First-principles data

| Compound | Symmetry | Case | Theory | Remark | Result |
|---|---|---|---|---|---|
| nitrogen substituting for oxygen in amorphous indium gallium oxide with In:Ga = 1:2 | - | at an O site with original bond lengths of 1.94 and 1.97 Å (Ga–O) and 2.19 Å (In–O) | HSE06 (relaxed in HSE06) | a learned potential made the glass; not checked against measurements, and a related check on crystals missed; one site in one model | O vacancy filling energy relative to ½N2 (q = +2 empty, q = -1 filled, EF at the CBM, negative if exothermic) 1.31 eV |
| (101) surface of α-cristobalite SiO2 with 4.9 Q³ silanols/nm² | - | band of the antisymmetric B-Cl stretch of Cl bonded to B (mixed with the skeletal bend at B bonded to two Cl and O; one mode per cell) at the reacting site after the step O-SiMe3* + BCl3 → O-BCl2* + SiMe3Cl (earlier: SiMe3(NMe2) binds at O-H and loses NMe2 as HNMe2), cell area 1.6 nm² | PBEsol | the product may have lower forms | average interatomic distance in the bonds that stretch 1.752 Å |
| ruthenium monosilicide | Pm-3m, cubic | I(i) center, kick-out configuration with I on the Si site, in equilibrium with 1 bar HI and 1 bar H2, provided no compound precipitates | PBEsol on rescaled r²SCAN geometries | not checked against measurements; the small cell strains the interstitial, raising its energy | base-10 logarithm of the solid solubility of iodine at 100 °C in atoms per matrix atom -161.7; base-10 logarithm of the solid solubility of iodine at 400 °C in atoms per matrix atom -91.6; base-10 logarithm of the solid solubility of iodine at 800 °C in atoms per matrix atom -59.0 |
| ALD surface step CH3OH* + Cl* → CH3O* + HCl* on Mo(110) with 8.9 nm⁻² of preadsorbed Cl | - | surface cell area 1.12 nm² | optB88-vdW//rev-vdW-DF2 | the same calculation in rev-vdW-DF2 missed its lab check on clean surfaces' barriers; the saddle has no imaginary mode on a rigid slab | Ea relative to separately adsorbed reactants 0.63 eV |